Simulation summary

HgCd4Ga2Se8 (I-4m2, no. 119), temperature: 600, bands: hse06, carriers: electrons, doping: 19 by AMSET without the carriers' screening of phonons (r2SCAN's bands fitted to HSE06's, with spin-orbit coupling) => Seebeck coefficient with 10¹⁹ electrons per cm³ at 600 K by AMSET -148 μV/K, peak power factor with electrons at 600 K by AMSET 3.4 μW/(cm K²), peak power factor with electrons at 600 K by AMSET along the best axis 3.5 μW/(cm K²), ratio of the best axis's peak power factor with electrons at 600 K by AMSET to the worst axis's at that doping 1.1, peak figure of merit with electrons at 600 K for an assumed lattice 0.17